Computed values

free pair of neutral chromium and zirconium atoms, lowest electronic state found, head-on collision, by centre-of-mass energy / scalar-relativistic PBE0 (remark: not checked against measurements) / internuclear separation at closest approach for E = 1 eV: 1.676 Å / internuclear separation at closest approach for E = 3 eV: 1.574 Å / internuclear separation at closest approach for E = 10 eV: 1.413 Å / internuclear separation at closest approach for E = 30 eV: 1.227 Å / internuclear separation at closest approach for E = 100 eV: 1.001 Å / internuclear separation at closest approach for E = 300 eV: 0.799 Å
an isolated pair of neutral Al and Kr atoms, lowest electronic state found, head-on collision, by centre-of-mass energy / scalar-relativistic PBE0 (remark: not checked against measurements) / internuclear separation at closest approach for E = 1000 eV: 0.4961 Å / internuclear separation at closest approach for E = 3000 eV: 0.3237 Å
amorphous Si2N2O, one He atom, at one cell's bottleneck, in a ring of 6 Si, 4 N and 2 O atoms, centred 1.88 Å from the nearest atom of the undisturbed glass, closest contact He to O 2.02 Å / rev-vdW-DF2 on r2SCAN+rVV10 geometries (remark: not checked against measurements; a learned potential made the glass) / permeation energy barrier ΔE_perm (top of the easiest pathway through the glass, with the free gas as zero): 1.25 eV / E_TS − E_min for diffusion (TS: highest point of the easiest path through the glass, min: lowest-energy site): 1.28 eV
HfBr4 (C2/c, no. 15) / RPBE//rev-vdW-DF2 (remark: not checked against measurements; has imaginary modes) / E_form (from solid Hf and Br₂ gas): -1.39 eV/atom
gas-phase reaction Ti(NMe2)3(OiPr) → Ti(NMe2)3(OH) + propene / transition-state theory on CCSD(T)//PBE0-D3(BJ) (remark: not checked against measurements) / lg(k∞/s⁻¹) at T = 200 °C: -16.5 / lg(k∞/s⁻¹) at T = 300 °C: -11.2 / lg(k∞/s⁻¹) at T = 400 °C: -7.5
bare (110)-oriented tungsten surface, ordered monolayer of the phosphonic acid C10H6F17O3P (R-PO(OH)2 → RPO3* + H2, R = 1H,1H,2H,2H-perfluorodecyl) / r2SCAN+rVV10 on rev-vdW-DF2 geometries (remark: this kind of calculation missed its lab check) / grafting density σ with minimum energy per molecule (σ = 2.36, 2.83 or 3.54): 3.54 molecules/nm²
cubic In2O3, complex formed by interstitial F and interstitial H (F_i–H_i), charge 0 / r²SCAN / net atomic charge from Bader analysis for one In atom 2.9 Å from the center of the defect: 1.96 e / net atomic charge from Bader analysis for one O atom 3.1 Å from the center of the defect: -1.28 e / net atomic charge from Bader analysis for one O atom 3.2 Å from the center of the defect: -1.27 e / net atomic charge from Bader analysis for one O atom 3.3 Å from the center of the defect: -1.28 e / net atomic charge from Bader analysis for one O atom 3.5 Å from the center of the defect: -1.30 e / net atomic charge from Bader analysis for one O atom 3.6 Å from the center of the defect: -1.28 e
Ir in place of one Ti atom 4.7 Å below the Si-terminated C54-TiSi2(111) surface, axes a < b < c / r2SCAN+rVV10 on rescaled rev-vdW-DF2 geometries (remark: the same calculation in rev-vdW-DF2 missed its lab check on pure metals; the clean surface is partly reconstructed) / E_sub (Ir replacing Ti, solid Ir and Ti as references): 1.02 eV
Si (Fd-3m, no. 227), Sb_Si at the 60° perfect dislocation, Burgers vector 1/2⟨110⟩, line along ⟨110⟩, glide plane (111), core structure: glide set, with a 5/7 ring and its core atoms paired along the line, one defect per 15.4 Å of line / HSE06 on r2SCAN geometries (remark: the same calculation in r2SCAN missed its lab check) / defect–dislocation binding energy for q = +1, positive for attraction: 0.47 eV
anatase TiO2 with 2 Zn for Ti and 4 Ta for Ti in 12 formula units, lowest arrangement found, stress-free, space group P-1, the ideal anatase cell's axes a ≤ b, single domain at 0 K and fixed strain / PBEsol (remark: the same calculation in r2SCAN+rVV10 missed its lab check) / average static dielectric constant: 35.5 / static κ along the a axis: 38.6 / static permittivity ε_b: 44.6 / static dielectric constant along c: 23.2
amorphous indium-zinc oxide (1:1 In:Zn), In atom (with a share of the trapped electrons; neighbours O at 2.13, 2.18, 2.18 and 2.45 Å; nearest metal In at 2.80 Å; 5.24 Å from the defect) at interstitial H (charge -1; as a hydroxyl; nearest metals In at 2.6 Å, In at 2.6 Å, Zn at 2.7 Å, In at 2.7 Å and Zn at 2.7 Å) / r2SCAN ΔSCF (remark: not checked against measurements; a learned potential made the glass; the structure isn't a minimum in HSE06; it may ionize in a larger cell; metals trap two of the electrons, and in HSE06 such forms are almost never as stable as charge +1; includes a lasting rearrangement of the glass; without the cell's charged background, about 0.2 eV higher per unit of positive charge) / In 3d core-level binding energy shift relative to the In average in the defect-free film: -0.49 eV
gaseous GeCl2(NEtMe), name: dichloro(ethylmethylamido)germanium / ωB97M-V//ωB97X-D3(BJ) / ΔE_relax (anion, neutral geometry → anion geometry): -0.89 eV
amorphous 2:1:2 indium-gallium-zinc oxide, O atom (bonded to 3 In and 1 Zn at 1.96 to 2.33 Å), defect-free, quenched sample 1 / HSE06 on r2SCAN geometries (remark: such values missed their lab check; a learned potential made the glass) / oxygen-17 quadrupolar coupling C_Q: -2.27 MHz
amorphous Al2O3 with 7.2×10¹⁴ OH/cm², reaction [C6H5N]H* + MoO2Br2 → [C6H5N]MoO2Br* + HBr at a full inhibitor layer of aniline (bound by aniline + OH* → C6H6N* + H2O; 4.5 per nm²), less one molecule per cell,, 1.11 nm² cell, gas at 10 Pa / transition-state theory on optB88-vdW//r2SCAN+rVV10 (remark: not checked against measurements; one patch of a glass that a learned potential made; the slab has a lower form; with estimated vibrations) / Arrhenius activation energy for reaction from the adsorbed state (400 °C): 1.06 eV / log10 of the forward rate constant from the adsorbed state (s⁻¹) at 400 °C: 5.2 / lg(k_rev/s⁻¹), T = 400 °C: 9.2 / log10 of the reactive sticking probability at 400 °C: -7.1
bare (110)-oriented molybdenum surface, ordered monolayer of the phosphonic acid C6H7O3P (R-PO(OH)2 → RPO3H* + ½ H2, R = phenyl), 4.77 molecules per nm², 2 per cell / r2SCAN+rVV10 on rev-vdW-DF2 geometries (remark: this kind of calculation missed its lab check; such changes were mostly too negative) / ΔWF upon coating: -2.85 eV
F substituting for one Al atom at a depth of 4.0 Å in Al-terminated Al3Ti(110) / BEEF-vdW on rescaled rev-vdW-DF2 geometries (remark: the same calculation in rev-vdW-DF2 missed its lab check on pure metals) / E_sub (F from HF(g) − ½H2(g), Al to Al(s)): 1.74 eV
SiCl2I* dissociation to SiClI* + Cl* over Si-terminated HfSi(210) (lattice constants b < c < a) / rev-vdW-DF2 (remark: not checked against measurements) / reaction energy with each species adsorbed separately: -0.38 eV
amorphous HfO2 with 6.7 F per nm², reaction Hf* + 4 F* + CO(g) → Hf vacancy + HfF4(CO)(g) at a top Hf atom (originally bonded to 5 F and 1 O), 1.19 nm² cell / ωB97M-V//r2SCAN+rVV10 (remark: not checked against measurements; one patch of a glass that a learned potential made; the surface is metastable, as it has a lower form) / energy of the overall reaction per atom removed: 4.17 eV
low-density amorphous InGaZnO4 (4.75 g/cm³), O atom (bonded to 1 In, 1 Ga and 1 Zn; 3.86 Å from the defect) at an O vacancy (charge +2; the missing O was bonded to 1 In and 2 Ga; nearest metals Ga at 1.9 Å, Ga at 2.0 Å, In at 2.4 Å, Ga at 3.3 Å and Ga at 3.5 Å) / LAK on r2SCAN geometries (remark: such values missed their lab check; a learned potential made the glass) / oxygen-17 quadrupolar coupling C_Q: 3.74 MHz
the hcp Ru(0001) / 7 S atoms per nm² / hcp Ru(0001) junction, listed from the bottom up, close-packed rows parallel / PBEsol + Landauer transport (remark: the same calculation in r2SCAN missed its lab check on sharp joins of pure metals; an idealized interface; a lower structure may exist) / resistance–area product (RA): 0.768 fΩ m² / mean electron reflectance: 56.5 % / Landauer–Büttiker conductance per unit area: 0.7353 ×10¹⁵ S/m²
adsorbate-free Cu2O(111), ordered monolayer of the carboxylic acid C12H24O2 (R-COOH → RCOO* + H*, R = undecyl, H* on a surface anion), 3.23 molecules per nm², 1 per cell / rev-vdW-DF2 (remark: a non-stoichiometric surface may be more stable; protons moved, so the layer isn't quite the equation's product; includes a rearrangement of the surface) / number of gauche torsions along the tails, N_g: 0 per cell / mean number of adsorbate–substrate bonds: 1 per molecule / bond distance between the adsorbate O and the surface Cu: 1.87 Å
free pair of neutral boron and iron atoms, lowest electronic state found, spin-unrestricted / scalar-relativistic MP2 (remark: unlike r2SCAN's) / net unpaired electron count at an internuclear distance of 1.4 Å: 1
decomposition of chemisorbed or physisorbed CHC to surface-bound C2 and H on Co/Si-terminated CoSi(100) / harmonic transition-state theory on r2SCAN+rVV10//rev-vdW-DF2 (remark: the same calculation in rev-vdW-DF2 missed its lab check on barriers; the slab's lower magnetic state isn't used) / log₁₀ of the forward rate constant k_f (s⁻¹) at 200 °C: 6.5 / log₁₀ of the forward rate constant k_f (s⁻¹) at 300 °C: 7.6 / log₁₀ of the forward rate constant k_f (s⁻¹) at 400 °C: 8.4 / common logarithm of the rate constant of the back reaction in s⁻¹ per site, at 300 °C and unit coverages: 10.1
elementary step SiH3SiH* + * → SiH3* + SiH* on Si-terminated NiSi2(111) / harmonic transition-state theory on r2SCAN+rVV10//rev-vdW-DF2 (remark: the same calculation in rev-vdW-DF2 missed its lab check on barriers) / log₁₀ of the forward rate constant k_f (s⁻¹) at 200 °C: 9.7 / log₁₀ of the forward rate constant k_f (s⁻¹) at 300 °C: 10.2 / log₁₀ of the forward rate constant k_f (s⁻¹) at 400 °C: 10.6 / common logarithm of the rate constant of the back reaction in s⁻¹ per site, at 300 °C and unit coverages: 7.2